DFT results

## reaction Ru(dmbd)(CO)* → Ru(dmbd)* + CO* on Ru(0001), dmbd: 2,3-dimethylbutadiene
non-spin-polarized r²SCAN+rVV10//rev-vdW-DF2 results
remark: the same calculation in rev-vdW-DF2 missed its lab check; these minima needn't be the lowest
E_a (forward, from the last local minimum before the TS): 0.075 eV
reverse barrier height measured from the first local minimum past the saddle point: 0.003 eV

## surface reaction ZnCl2_ads → ZnCl_ads + Cl_ads on single-crystal Cu(111)
non-spin-polarized r²SCAN+rVV10//rev-vdW-DF2 results
remark: the same calculation in rev-vdW-DF2 missed its lab check; these minima needn't be the lowest
E_a (forward, from the last local minimum before the TS): -0.005 eV
reverse barrier height measured from the first local minimum past the saddle point: 0.355 eV

## Cl-transfer step from adsorbed AlCl3 to the Mo(111) surface, AlCl3* → AlCl2* + Cl*
non-spin-polarized r²SCAN+rVV10//rev-vdW-DF2 in VASP results
remark: the same calculation in rev-vdW-DF2 missed its lab check; these minima needn't be the lowest
E_a (forward, from the last local minimum before the TS): 0.298 eV
reverse barrier height measured from the first local minimum past the saddle point: 0.300 eV